Simulation summary

r2SCAN+rVV10 shifted to the HSE06 gap gives Bi4RuI2 (space group I4/m) a n⊥c (λ = 589 nm) of 3.59 and a real part of the refractive index for E ∥ c at 589 nm of 4.04.